Computed values

When RuPdNiSi6 (P3m1) is calculated with PBE, the mean atomic volume is 15 Å³/atom.
When Ti3N2O3 (Cm) (+1% biaxial strain in the (010) plane) is calculated with r2SCAN, the calculated band gap E_g is 1.9 eV.
When AgInCr4Se8 (F-43m) is calculated with r2SCAN, the net spin moment is 0.9 μB per atom.
We ran PBEsol on ordered Ga1.5Al0.5O3 (Cm) (-1.5% uniaxial strain along [001]) and found that its strain energy per atom is 1.779 meV per atom and its uniaxial stress σ (positive in tension) is -3.481 GPa.